Computed values

With r2SCAN, with independent particles, we obtain for hexagonal ZnSc₄N₃ in P6₃/mmc a film extinction coefficient at 365 nm of 1.23 and a n_film(365 nm) of 2.35.

Calculations on the (011) surface of TiO2 in Pbcn with DFT (r2SCAN) (remark: perhaps lowered by a distortion) yield an E_surf of 1.30 J/m². Measurements on TiO2 (rutile, P42/mnm) find a mean surface energy of 2.2 J/m² (surface enthalpy).

Calculations on monoclinic Ba(IO₃)₂ in Cc with r2SCAN+rVV10 yield a crystallographic density Dx of 5.03 g/cm³, an energy relative to competing phases of 27 meV per atom and an E_coh per atom of 3.64 eV atom⁻¹. Measurements on Ba(IO3)2 (C2/c) find a density of 5.23 g/cm³ (293 K).

Calculations on monoclinic Mg₁₅Ti₂O₁₄NF₄ in Pm with DFT (r2SCAN) yield a B0 of 136 GPa.